Calculated properties

| Compound | Space group | System | Method | Remark | Result |
|---|---|---|---|---|---|
| N-incorporated SiO₂ on Si(001) | - | O atom (bonded to 2 Si at 1.59 to 1.60 Å with an angle of 168°; 4.0 Å from the defect's centre; 2.9 Å into the amorphous SiO2 from the interface) at a Si dangling bond (backed by three Si, a model of the Pb1 centre) with added F (charge 0; at the interface) in a stack | HSE06 hybrid DFT | one small model of the interface | IAO partial charge on O in the ground state -0.92 e |
| hydroxylated α-Al2O3(1-102), with 4.1 terminal OH and 4.1 bridging OH per nm², after adsorbing 6.6 HF per nm² | - | removal of one surface atom as AlF3(g), 1.22 nm² cell | RPBE//r2SCAN+rVV10 | not checked against measurements; a rebuilt layer, which a real surface needn't reach; an upper bound; the starting surface has a lower form | removal energy at the easiest site found, with any ligands taken from the surface 3.60 eV |
| reaction Co(acac)* → Co(CH3C(O)CC(CH3)O)* + H* on Co/Si-terminated CoSi2(110) | - | acac: acetylacetonate | optB88-vdW//rev-vdW-DF2 | this method puts whole depositions too far uphill | surface reaction energy ΔE, each adsorbate in its own cell 0.02 eV |
| the gas-phase protolysis NbCl3I2 + HI → NbCl2I3 + HCl | - | - | ωB97M-V//ωB97X-D3(BJ) | this method missed its lab check on transition metals' reaction enthalpies | enthalpy change from reactants to products at 298 K 9.2 kJ/mol; ΔrG(100 °C, 1 bar) 14.0 kJ/mol; ΔrG(200 °C, 1 bar) 15.4 kJ/mol; ΔrG(300 °C, 1 bar) 17.0 kJ/mol; ΔrG(400 °C, 1 bar) 18.5 kJ/mol |
| amorphous Ga-Zn oxide (Ga:Zn = 5:1) | - | Ga atom (bonded to 4 O at 1.84 to 1.87 Å), defect-free, quenched sample 4 | LAK on r2SCAN geometries | such values missed their lab check; a learned potential made the glass | C_Q(⁷¹Ga) 14.7 MHz |
| ordered Hf₀.₅Zr₀.₅O₂ | P2₁, #4 | Re-for-Zr substitution (ReZr), an ordered alloy, in the growth that favours it most, with chemical potentials relative to the elements of 0 eV for Re and -6.31 eV for Zr | r2SCAN with HSE06 band edges | an unsure finite-size correction; not checked against measurements | E_f(q = -5, EF = E_VBM) 24.71 eV |
| a shorted capacitor of tetragonal (P4mm) PbZr0.5Ti0.5O3 (001) between Co-ended CoAl(001) electrodes | - | 16 cation planes thick, ending in (Zr,Ti)O2 below and PbO above, ordered alloy, CsCl-type CoAl strained to fit the film, abrupt single-domain model, polarized away from the top interface, at the interface that the polarization points away from | r2SCAN+rVV10 | not checked against measurements | height of the first electrode layer above the film's outermost cations 2.33 angstrom; out-of-plane buckling of the electrode's atomic layer adjacent to the film 0.21 angstrom; net Bader charge on the half of the electrode adjacent to the interface 1.55 e/nm²; mean QTAIM charge of the outermost O atoms in the film -1.17 e; maximum vertical offset Δz of the film's O from its outermost cations (positive toward the electrode) 0.47 angstrom |
| In-Ga-Zn oxide (amorphous, 3:2:1 metal atomic ratio) | - | In atom (with a share of the trapped electrons; neighbours O at 2.07, 2.17, 2.20 and 2.27 Å; nearest metal In at 2.79 Å; 2.82 Å from the defect) at interstitial H (charge -1; as a hydroxyl; nearest metals Ga at 2.4 Å, In at 2.8 Å, In at 3.0 Å, In at 3.2 Å and Ga at 3.2 Å) | HSE06 on r2SCAN geometries | such values missed their lab check, which had only other elements; a learned potential made the glass; it may ionize in a larger cell; metals trap two of the electrons, and in HSE06 such forms are almost never as stable as charge +1; includes a lasting rearrangement of the glass; the sign means little, as η is near 1 | ¹¹⁵In quadrupolar coupling constant C_Q -363 MHz; asymmetry parameter η of the electric field gradient tensor 0.95 |
| CH2OH adsorbed on Ir(111) precovered with 7.8 CO per nm² | - | 1.03 nm² cell | rev-vdW-DF2 | the layer rearranges into a higher form than its reference, and a lower one may exist | minimum adsorbate–surface C–Ir distance 2.10 angstrom; minimum adsorbate–surface O–Ir distance 2.25 angstrom; longest C-H bond length in the adsorbate 1.10 angstrom; carbon–oxygen bond length in the adsorbate 1.48 angstrom; oxygen–hydrogen bond length in the adsorbate 0.98 angstrom |
| reaction Si₃H₈* → SiH₃SiH₂SiH₂* + H* on Si-terminated PtSi(011) (axes b < a < c) precovered with 5.1 F per nm² | - | 1.58 nm² cell | rev-vdW-DF2 | - | length of the breaking Si-H bond in the transition state 2.01 angstrom; magnitude of the TS imaginary frequency with the slab atoms held fixed 308 cm⁻¹; Bader charge on the adsorbate in the transition state (net) 0.47 e; change in forward activation energy on including zero-point energy -0.05 eV |
| tetragonal (P42/nmc) Hf0.5Zr0.5O2 with Al on 6.25% of the cation sites and Ta on 6.25% of the cation sites | - | clamped to the polar phase's (001) plane at 0% biaxial strain, in its own lowest orientation, one quasi-random Hf14Zr14Al2Ta2O64 cell | r2SCAN+rVV10 | the tetragonal cell is distorted, and is tetragonal only on average | mean BEC of Al 3.26 e; mean BEC of Hf 5.23 e; mean BEC of Zr 5.33 e; mean BEC of Ta 6.23 e; mean BEC of O -2.61 e |
| rutile titanium dioxide | - | Ir-for-Ti substitution (IrTi), charge +3, spin 1, about D2h symmetry, nucleus: Ir with 6 O at 1.88 to 1.89 Å, part of the defect and with the most spin | HSE06 hybrid DFT | transition-metal guests' couplings missed their lab check; the ground state is unsure; much of the isotropic part may be the PAW potential's error; the PAW potential made test molecules' isotropic parts too large; the orbital term is left out, and may be large; the isotropic part lacks core polarization; in a test radical the isotropic part was over 25% off the all-electron value | A_iso(¹⁹³Ir) -74.2 MHz |
| the second transition state in the aqueous cleavage of the Si-Sb bond of SiH2(OH)-SbH2 (a cluster model of antimony-doped silicon) by HF2⁻ with NH4⁺ | - | 3 further explicit waters, etchant at 1 mol/L, its parts already together, associative path; at this point: Si-Sb breaks | ωB97M-V/SMD//B3LYP-D4 | - | Wiberg bond order (WBO) of the silicon–antimony bond to the leaving group 0.30; partial charge on the central Si from IAO population analysis 1.33 e; IAO charge q(Sb) of the leaving atom -0.46 e |
| 0.25 ML O(fcc)/Pt(111)-(2×2) | - | surface Pt atom (bonded to 9 Pt, and to C of the adsorbate; 1.0 Å below the adsorbate-free surface's top heavy atom; one of 2 alike) beside the adsorbed product of the step Pt(MeCp)Me3 → C9H15Pt* + H* (Pt(MeCp)Me3 dissociates at a C-H bond of the ring's methyl), coverage 0.94 per nm² | r2SCAN+rVV10 | the program warned about the relaxation's electronic state; the product may have lower forms | minimum Pt–Pt bond length 2.74 angstrom; longest Pt–Pt bond length 2.87 angstrom; length of the Pt-C bond to the adsorbed species 2.20 angstrom |
| m-zirconia | - | complex of a Ti-for-Zr substitution and a vacant O site (TiZr–VO), charge +1, spin 1/2, on the O site with 3 Zr at a mean 2.09 Å, about C1 symmetry, nucleus: Ti with 6 O at 1.95 to 2.33 Å, part of the defect and with the most spin | r2SCAN on HSE06 geometries | - | spin-up minus spin-down electron count in the atom's Voronoi cell 0.806 electrons |
| In-Ga-Zn oxide (amorphous, 5:1:3 metal atomic ratio) | - | O atom (bonded to 3 In and 1 Zn; 3.10 Å from the defect) at an O vacancy holding one H (charge +1; as H on metal; the missing O was bonded to 3 In and 1 Zn; nearest metals Zn at 1.9 Å, In at 2.1 Å, In at 2.2 Å, In at 2.8 Å and Zn at 3.0 Å) | LAK on r2SCAN geometries | such values missed their lab check; a learned potential made the glass | ¹⁷O C_Q 2.30 MHz |
| elementary reaction MoI₄(ads) + SiI₃(ads) → MoI₃(ads) + SiI₄(ads) on Mo/Si-terminated tetr-MoSi₂(110) | - | - | harmonic transition-state theory on r2SCAN+rVV10//rev-vdW-DF2 | the same calculation in rev-vdW-DF2 missed its lab check on barriers; close to its periodic image, so may depend on the cell's size; no saddle was found on the path | log10 k_fwd (s⁻¹ per site, unit coverages) at 200 °C -1.6; log10 k_fwd (s⁻¹ per site, unit coverages) at 300 °C 1.1; log10 k_fwd (s⁻¹ per site, unit coverages) at 400 °C 3.0; log10 of the reverse rate constant in s⁻¹ at 300 °C, per site at unit coverages 13.1 |
| bare TiN(100) | - | ordered monolayer of the sulfonic acid C18H38O3S (R-SO3H → RSO3* + ½ H2, R = octadecyl), 4.48 molecules per nm², 2 per cell | optB88-vdW on rev-vdW-DF2 geometries | this kind of calculation missed its lab check; such changes were mostly too negative; noisy by about 0.05 eV | Φ_coated − Φ_uncoated 0.75 eV |
| AlHI₂* → AlI₂* + H*, Al/Cu-terminated θ-CuAl₂(101) | - | - | optB88-vdW//rev-vdW-DF2 | the same calculation in rev-vdW-DF2 missed its lab check | forward barrier Ea,fwd, referenced to the adsorbed reactant 0.23 eV; TS energy vs. gas-phase reactant -1.52 eV |
| reaction RhO(MeCp)* → Rh(MeCp)* + O* on Rh(211) | - | - | harmonic transition-state theory on rev-vdW-DF2 | this method missed its lab check on barriers; an adsorbate's ring lies on the surface, and has nearly left its metal | log10 of the reverse rate constant in s⁻¹ at 300 °C, per site at unit coverages 7.8 |
| NH₂/NH-terminated β-Si₃N₄(101̄0) with 4.5 NH₂ nm⁻² and 4.5 NH nm⁻² | - | surface N atom (bonded to 3 H and Si; donating an H bond to Br, donating 2 H bonds to N; level with the adsorbate-free surface's top heavy atom) beside reacted HBr (split into Br (with no bond to the surface) and H (on N)), coverage 0.76 per nm² | r2SCAN on r2SCAN+rVV10 geometries | other products may be lower | ground-state partial charge on N from Bader analysis -1.60 e; net Bader charge of the core-ionized nitrogen atom, core-hole charge included -1.49 e |
| unmodified niobium (110) | - | ordered monolayer of the phosphonic acid C6H7O3P (R-PO(OH)2 → RPO3H* + ½ H2, R = phenyl) | rev-vdW-DF2 | not checked against measurements; a small difference, which magnifies errors; at one density or more, a packing that reacted further is lower, so the layer may not last | grafting energy per additional molecule between grafting densities of 4.34 and 5.21 nm⁻² (negative = favourable) -0.1 eV |
| OH-terminated α-cristobalite SiO₂(101) with 4.9 single Si-OH groups per nm² | - | band of the antisymmetric C-H stretch of CH3 bonded to O (4 modes per cell) at the reacting site after the step O-Hf(OMe)3* + H2O → O-Hf(OH)(OMe)2* + MeOH (earlier: Hf(OMe)4 monomer binds at O-H and loses OMe as MeOH), 1.6 nm² cell | r2SCAN+rVV10 | such values missed their lab check in r2SCAN+rVV10; the product may have lower forms | harmonic vibrational frequency of the band's lowest mode 3054 cm⁻¹; harmonic vibrational frequency of the band's highest mode 3064 cm⁻¹ |
| protolytic elimination of CH₄ from Si(CH₃)₄ + CH₃OH to form Si(CH₃)₃(OCH₃) in the gas phase | - | - | CCSD(T)//ωB97X-D3(BJ) | - | enthalpy change from reactants to products at 298 K -109.5 kJ/mol |
| indium gallium oxide (amorphous, 1 In per 1 Ga) | - | O atom (neighbours Ga at 1.90 Å (which has 4 O), Ga at 1.93 Å (4 O), Ga at 1.98 Å (5 O); 2.38 Å from the defect) at an O vacancy (charge 0; the missing O was bonded to 3 Ga; nearest metals Ga at 1.5 Å, Ga at 1.6 Å, Ga at 2.4 Å, In at 3.4 Å and Ga at 3.4 Å), 1 eV broadening, energy scale calibrated to ZnO's measured peak | r2SCAN with half a core hole | such values missed their lab check; a learned potential made the glass | O K-edge absorption onset at a cross section of 0.25 Mb 532.57 eV; absorption-weighted mean photon energy ⟨E⟩ at the O K edge from 528 to 548 eV 538.80 eV; O K-edge NEXAFS peak energy (sole peak) 537.0 eV |
| a-InGaZnO₄ with interstitial H | - | charge -1, with H bonded to In at 1.80 Å, In at 2.17 Å, and 2.48 Å from the nearest O | r2SCAN meta-GGA | a learned potential made the glass; this method's wavenumbers just missed their lab check | ω_max of H (harmonic) 1582 cm⁻¹; net charge on H by Bader partitioning -0.44 e |
| h-BN | P63/mmc | C on B's site next to Mg on B's site, at the measured lattice, charge +1, spin 1/2, about C1 symmetry, nucleus: Mg with 4 N at 1.94 to 2.14 Å, part of the defect, 1.97 Å from the atom with the most spin | HSE06 hybrid DFT | the isotropic part lacks core polarization | isotropic hyperfine constant a(²⁵Mg) 8.54 MHz; anisotropic ²⁵Mg hyperfine coupling constant b (A∥ = a + 2b) -0.76 MHz |
| clean Ge(001)-(2×1) apart from the reaction site | - | reaction AlCl2* → AlCl* + Cl* (decomposition of an adsorbed fragment; the group's Cl moves to a surface Ge atom that is bonded to its site, and its Al atom bonds to a surface Ge atom that is two bonds from its site) at neighbouring atoms of two dimers in one row (Ge-AlCl2 and Ge-Cl), 2.56 nm² cell | transition-state theory on r2SCAN+rVV10 | this method missed its lab check on barriers; a higher saddle may lie on the way; a state with two lone dangling bonds may have a lower, spin-polarized form; the surface rearranged as it relaxed | log₁₀ of the first-order rate constant for barrier crossing at 300 °C, in s⁻¹ 2.3; log₁₀ of the first-order rate constant for barrier crossing at 400 °C, in s⁻¹ 3.8; log₁₀ of the first-order rate constant for barrier crossing at 500 °C, in s⁻¹ 4.9 |
| a regular Si-O bond near the interface of SiO2 on the polar faces of Al0.25Ga0.75N | - | 1.4 Å into the amorphous SiO2 from interface 2, the N face, (000-1), of Al0.25Ga0.75N against SiO2, total charge 0, reaction: Si-O + H2 → Si-H + H-O | r2SCAN + transition-state theory with a kT/h prefactor | one path at one site in one model; the bonds that change differ from those named; the products have a lower arrangement; not checked against measurements | log10 of the backward rate constant in s⁻¹, including ZPE correction, at 125 °C -0.1; log10 of the backward rate constant in s⁻¹, including ZPE correction, at 400 °C 5.4 |
| gaseous GeH2(OMe2) | - | name: (dimethyl ether)dihydridogermanium | binary-encounter-Bethe (BEB) theory on Hartree-Fock orbitals with an ωB97M-V threshold | this method missed its lab check | maximum total electron-impact ionization cross section 11.8 Å² |
| 4H-silicon carbide | - | complex of a B-for-C substitution and a Ge-for-Si substitution (BC–GeSi), 4H polytype, charge 0, spin 1/2, on the hexagonal site of Si and the quasi-cubic site of C, about C1 symmetry, nucleus: C with 4 Si at 1.89 to 1.90 Å, 3.04 Å from the atom with the most spin | r2SCAN on HSE06 geometries | - | spin-up minus spin-down electron count in the atom's Voronoi cell 0.102 electrons |
| beryllium oxide (BeO) | P6₃mc, #186 | wurtzite structure, in tension along [0001], other stresses relaxed | r2SCAN meta-GGA | - | d(Be–O) of the most stretched bond at tensile strain ε = 10% 1.872 angstrom; d(Be–O) of the most stretched bond at tensile strain ε = 11.2% 1.925 angstrom; d(Be–O) of the most stretched bond at tensile strain ε = 12.5% 2.008 angstrom |